Computed values

Compound, Case, Method, Remark, ¹⁷O quadrupolar coupling constant C_Q [MHz]
non-crystalline InGaZnO4, "O atom (bonded to 1 In and 3 Zn; to 1 In and 2 Zn without the defect; 2.75 Å from the defect) at interstitial H (charge -1; as H on metal; nearest metals Zn at 1.6 Å, In at 1.9 Å, Zn at 2.6 Å, Ga at 3.0 Å and In at 3.3 Å)", LAK on r2SCAN geometries, such values missed their lab check; a learned potential made the glass; usually not the lowest form at this charge, 2.53